Computed values

Rh-In compound Rh3In [No. 194] by DFT (r2SCAN) → average DOS within approximately ±0.2 eV of the Fermi level 0.710 states/eV per atom
PbGe2 (lead germanide) [No. 44] by optB88-vdW → average DOS within approximately ±0.2 eV of the Fermi level 0.176 states/eV per atom
Sc3NiGa3Ge2 [P-62m] by DFT (r2SCAN) → average DOS within approximately ±0.2 eV of the Fermi level 0.511 states/eV per atom
Mo2BSn [P63/mmc] by hybrid DFT (HSE06) → average DOS within approximately ±0.2 eV of the Fermi level 0.469 states/eV per atom
rock salt CdO, -2.25% biaxial strain in the (110) plane, other dimensions held by rev-vdW-DF2 → average DOS within approximately ±0.2 eV of the Fermi level 0.204 states/eV per atom, average Fermi velocity 2.269 10⁵ m/s, strain energy 13.31 meV atom⁻¹, mean in-plane stress σ∥ (positive = tensile) -7.484 GPa
Y-Zn-Al compound YZn2Al [No. 166], on the lattice of YPd2Al by HSEsol → average DOS within approximately ±0.2 eV of the Fermi level 0.369 states/eV per atom, average Fermi velocity 7.247 10⁵ m/s
GaB4N4Sb [No. 44] by DFT (LDA) → average DOS within approximately ±0.2 eV of the Fermi level 0.124 states/eV per atom
La3CuGe3 (lanthanum copper germanide) [No. 44], -1% biaxial strain in the (001) plane by r2SCAN+SOC → average DOS within approximately ±0.2 eV of the Fermi level 0.766 states/eV per atom